Calculated properties

formula  symmetry  system  method  result  observed
orthorhombic B2NP  Amm2  at a pressure of 2 GPa  r²SCAN+D3(BJ)  a 6.686 Å; length of lattice vector b 2.822 Å; lattice constant c 15.02 Å; density 2.341 g/cm^3; mean nearest-neighbour distance 1.574 Å; distance from nitrogen to the closest atom in its first coordination shell 1.409 Å  -
cubic NiPt  Pm-3m  lattice fixed to that of NiHg  DFT (PBE)  magnetic moment 0.62 μB per atom  unstrained NiPt (disordered, Fm-3m): saturation moment per atom = 0.25 μB (disordered, vibrating sample magnetometer)